DFT results

When a neutral Se-on-W antisite in WMoSe3Te (P-6m2) (48-atom supercell, referenced to the pure elements) is calculated with rVV10, the formation energy is 4.04 eV. When Rh2AgSi (P4/mmm) is calculated with DFT-r2SCAN, the average DOS within approximately ±0.4 eV of the Fermi level is 0.451 states/eV per atom. We ran r2SCAN+SOC on the (010) Ca2Pd2Bi surface (C2/c) (8.5 Å thick layer) and found that its average DOS within approximately ±0.2 eV of the Fermi level is 0.384 states/eV per atom. We ran DFT-PBEsol on Sc2TaNbO8 (Immm) and found that its shear sound speed (polycrystalline) is 4.037 km s⁻¹ and its ΘD (elastic) is 589.5 K. We ran SCAN on O substituting for N (next to 1 Al and 3 Ga) in Ga3AlN2P2 (P3m1) (1-in-8 replacement) and found that its theoretical HOMO-LUMO energy gap ΔEHL is 0.000 eV. When the (100) Ca2Rh2Sb surface (C2/c) (14.4 Å thick layer) is calculated with MACE-MPA-0 (machine-learned potential), the γ_surf is 0.91 J m-2. We ran N12-SX on the (001) surface of CaLaAgSe3 (P21/m) (17.9 Å film) and found that its theoretical band-gap energy is 1.68 eV. We ran DFT-r2SCAN on Si55PC8 (Cm) and found that its unit-cell parameter a is 17.41 Å, its lattice constant b is 14.56 Å and its lattice constant c is 12.05 Å. We ran r2SCAN+SOC on Y substituting for Zr (6-fold site) in hexagonal ZrO (P-62m) (1-in-18 replacement) and found that its average DOS within approximately ±0.4 eV of the Fermi level is 0.132 states/eV per atom. When LaIrNi2 (R3m) is calculated with DFT-r2SCAN, the atomic volume is 18.9 Å³ per atom. We ran WC on the (001) surface of Sc2NO (C2/c) (6.7 Å film) and found that its work function is 1.36 eV. We ran DFT-r2SCAN on a neutral vacant Mo site in V5Mo (P-3m1) (36-atom supercell) and found that its avg. 1NN radial relaxation around the defect (+ outward, − inward) is -0.138 Å and its largest displacement magnitude among host-lattice atoms is 0.167 Å.